First-principles data

At the r2SCAN level, the (110) surface of CuGaGe (space group F-43m) (8.2 Å film) shows a DOS within ~0.2 eV of E_F of 0.264 states/eV per atom.
At the PET-MAD-S 1.6 (machine-learned potential) level, an aluminum atom occupying a gallium lattice site (Al_{Ga}) in BaCaGa2Zn2 (space group P-3m1, #164) (sublattice concentration 1/8) shows an energy of substitution of 0.52 eV.
According to PBEsol, the (11-20) facet of AgAl4Ge2Y (space group R-3m, #166) (d_slab = 10.5 Å) has a DOS within ~0.2 eV of E_F of 0.391 states/eV per atom.
At the r2SCAN level, a neutral tungsten vacancy (V_{W}) (site 1 of 3) in ordered W0.625Mo0.375 (space group P4/mmm, #123) (in the molybdenum-rich limit, using a cell of 32 atoms) shows an energy of formation of 3.35 eV.
According to HSE06, InTa3 (space group P4/mmm, #123) (remark: doubtful: it includes the strain energy of another functional's geometry) has a formation energy from the elements of -0.03 eV atom⁻¹.
According to PBEsol, a neutral iridium vacancy (V_{Ir}) in Cu3Ir2Mo3 (space group R32, #155) (32 atoms per supercell, pure elements as reference) has an energy of formation of 3.17 eV.
According to r2SCAN, Se substituting for Ru in RuO2 (space group Pa-3) (1 in 8) has a DOS within ~0.4 eV of E_F of 0.522 states/eV per atom.
At the HSEsol level, Cu2Al5 (space group I4/mmm) shows a DOS within ~0.2 eV of E_F of 0.316 states/eV per atom.
According to HSE06, an atomically thin sheet of F3OW (space group Cmcm, #63) (2 ML) has a DOS within ~0.2 eV of E_F of 0.445 states/eV per atom.
According to PBEsol, the (100) facet of Cu3LaP2 (space group C2/m, #12) (d_slab = 13.2 Å) has a surface energy γ of 1.56 J/m².
According to HSE06, the (11-20) facet of ordered MgSe0.5Te0.5 (space group R-3m, #166) (d_slab = 10.0 Å) has a surface energy γ of 0.62 J/m².
At the r2SCAN+SOC level, ullmannite-type BiIrTe (remark: doubtful: it includes the strain energy of another functional's geometry) shows a formation energy from the elements of -0.23 eV atom⁻¹.
According to PBEsol+D3(BJ), ZnGaBi (space group F-43m) (remark: doubtful: it includes the strain energy of another functional's geometry) has a formation energy from the elements of 0.11 eV atom⁻¹.
According to r2SCAN, the (001) facet of Pt8Sn (space group I4/mmm, #139) (d_slab = 4.0 Å) has a DOS within ~0.2 eV of E_F of 1.100 states/eV per atom.
At the HSE06 level, the (010) surface of Sr2CaIn2As4 (space group C2/m) (8.5 Å film) shows an ionization potential (IP) of 3.81 eV.
According to PBEsol, a niobium atom occupying a molybdenum lattice site (Nb_{Mo}) in FeMoTi6 (space group I4/mmm, #139) (sublattice concentration 1/4) has a DOS within ~0.4 eV of E_F of 1.457 states/eV per atom.
At the LDA level, IrIn2 (space group I4/mcm) (remark: doubtful: it includes the strain energy of another functional's geometry) shows a formation energy from the elements of -0.13 eV atom⁻¹.
According to LDA, the (100) surface of CoTi2Ge2 (space group P4/mbm) (6.1 Å film) (remark: doubtful: it includes the strain energy of another functional's geometry) has a surface energy γ of 2.07 J/m².
According to HSE06, Ag2As2Si (space group I-42d, #122) has a formation energy from the elements of -0.05 eV atom⁻¹.
According to rev-vdW-DF2, neutral tellurium on the tin site (Te_{Sn}) in CdSn2Te3 (space group I4/mmm, #139) (30 atoms per supercell, pure elements as reference) (remark: doubtful: it includes the strain energy of another functional's geometry) has an energy of formation of 1.12 eV.
According to PBEsol, Y4CN (space group Imma) (remark: without LO-TO splitting) has a maximum zone-center phonon frequency (no LO-TO splitting) of 488 cm^-1.
According to r2SCAN, a neutral H interstitial in Zr4GeSi (space group P4/mcc) (24-atom cell, from the pure elements) has an energy of formation of -1.01 eV.
According to PBEsol, the (010) facet of GePtTe (space group Pca2_1, #29) (d_slab = 6.3 Å) has a calculated E_g (direct) of 0.666 eV.
At the HSE06 level, the (010) surface of Ba2Au6AgZn (space group C2/m) (6.9 Å film) (remark: doubtful: it includes the strain energy of another functional's geometry) shows a surface energy γ of 0.53 J/m².